compound  system  method  remark  solution energy at the lowest site (from the free gas, negative if bound, median over 5 cells) [eV]
SiO$_{2}$ (amorphous)  one NH3 molecule  r2SCAN on r2SCAN+rVV10 geometries  not checked against measurements; a learned potential made the glass  -0.52